r2SCAN+U predicts that Cs2 Cu1 F4 (Cmce) has a saturation magnetic polarisation Js of 0.086 T.
r2SCAN predicts that Cu1 In5 La1 (P4/mmm) has a Cu NQCC (absolute value) of 2.93 MHz and a highest nuclear quadrupole resonance frequency of copper of 1.47 MHz.
r2SCAN predicts that Ba3GeO4 (Pmn21) has a 5p orbital population per Ba atom (occupied states) of 5.9, a barium 5p band centre (filled states only, valence band top at zero) of -11.54 eV, a 4s orbital population per Ge atom (occupied states) of 1.4, a germanium 4s band centre (filled states only, valence band top at zero) of -5.39 eV, a 4p orbital population per Ge atom (occupied states) of 1.5 and a germanium 4p band centre (filled states only, valence band top at zero) of -2.79 eV.
r2SCAN predicts that ordered MnCoNiIn0.5Ga0.5 (P-4m2) has a mean Bader basin volume V_Bader of Mn of 11.1 Å^3, a mean Bader basin volume V_Bader of Co of 12.7 Å^3, a mean Bader basin volume V_Bader of Ni of 13.1 Å^3, a mean Bader basin volume V_Bader of In of 15.3 Å^3 and a mean Bader basin volume V_Bader of Ga of 12.4 Å^3.
r2SCAN predicts that Ru3 Ta1 Y2 (Cmmm) has an imaginary part of the interband dielectric function at 0.5 eV of 30, an imaginary part of the interband dielectric function at 0.75 eV of 23, an imaginary part of the interband dielectric function at 1 eV of 24, an imaginary part of the interband dielectric function at 1.25 eV of 26, an imaginary part of the interband dielectric function at 1.5 eV of 26 and an imaginary part of the interband dielectric function at 2 eV of 19.
r2SCAN predicts that Ga5 Mn6 (C2/m) has a ⟨q_Bader⟩(Mn) of 0.27 e and a ⟨q_Bader⟩(Ga) of -0.32 e.
HSE06 predicts that Nb3SeCl7 (P3m1) has a computed band gap of 1.7 eV.
r2SCAN gives Bi6WO12 (R-3) an in-plane electron effective mass m*ab of 1.1 m_0 and an electron mass parallel to the c-axis of 1.2 m_0.